GaN (0001) slab carrying 0.75 Cl per top Ga, etch step *GaCl2 + *N + HF(g) + H2O(g) → *GaCl2-F + *N-H + H2O(g), where F is shared with Ga (HF splitting its H-F bond over GaCl2 and N, with H2O as the proton's relay), periodic surface cell, 1.05 nm² in area; RPBE//r²SCAN+rVV10 (remark: not checked against measurements; other bonds change too; the polar slab has an unscreened field); total binding energy of the two co-adsorbed molecules before reaction (negative if bound) -0.09 eV
amorphous SiO2 with 4.1 OH per nm², etch step (*O)2Si(OH)2 + HF(g) + HF(g) → (*O)2SiF(OH) + HF(g) + H2O(g) (HF replacing OH, with a second HF as the proton's relay), at a site where one Si atom starts bonded to O at 1.60, O at 1.63, O at 1.64, O at 1.64 Å, 1.45 nm² cell; ωB97M-V//r²SCAN+rVV10 (remark: not checked against measurements; one patch of a glass that a learned potential made; one site of one small amorphous model; the surface is metastable, as it has a lower form); total binding energy of the two co-adsorbed molecules before reaction (negative if bound) -1.13 eV; reaction energy ΔE = E(separated products) − E(separated reactants) -0.21 eV; best-site net reaction energy including product desorption, relative to the separated reactants -0.29 eV; E(adsorbed products) − E(separated reactants) -1.03 eV; total desorption energy of both gaseous products 0.82 eV
β-Si3N4(0001) with 6.0 NH2 and 6.0 NH per nm², reaction N-WCl4* + NH3 + NH3 → N-WCl3(NH2)* + NH3·HCl (co-reactant's ligand exchange; following N-H* + WCl5 → N-WCl4* + HCl; the grafted W is bonded to one N of the surface; one surface proton has also moved), 1.50 nm² cell; rev-vdW-DF2//r²SCAN+rVV10 (remark: not checked against measurements); adsorption energy of both molecules together, before reaction, negative if bound -1.24 eV; reaction energy excluding product desorption (separated reactants to adsorbed products) -0.60 eV
fully CH3-capped Si(111) (1:1 ratio of CH3 to top-layer Si), etch step (*Si)3Si(CH3) + HF(g) + HF(g) → (*Si)3SiF + CH4(g) + HF(g) (HF replacing CH3, with a second HF as the proton's relay), simulation box with 1.15 nm² in-plane area; r²SCAN+rVV10 (remark: not checked against measurements); total binding energy of the two coadsorbed reactants relative to the free molecules and surface (negative if bound) -0.54 eV; reaction energy ΔEr (free reactants → free products) -1.43 eV; final-state energy relative to the separated reactants (products still adsorbed) -1.91 eV; total desorption energy of the two gaseous products 0.48 eV
a-Si2N2O with coverages of 1.7 nm⁻² for NH2, 3.4 nm⁻² for OH and 3.4 nm⁻² for NH, etch step (*NH)2(*O)Si(OH) + H2O(g) + H2O(g) → (*NH)2Si(OH)2 + *OH + H2O(g) (H2O breaking the Si-O back bond, with a second H2O as the proton's relay), at the silicon atom that originally has 1.62 and 1.66 Å Si-O bonds and 1.70 and 1.73 Å Si-N bonds, losing the 1.66 Å bond, 1.18 nm² per cell; HSE06-D3(BJ)//r²SCAN+rVV10 (remark: not checked against measurements; one patch of a glass that a learned potential made; one site of one small amorphous model; the surface is metastable, as it has a lower form); total binding energy of the two coadsorbed reactants relative to the free molecules and surface (negative if bound) -1.41 eV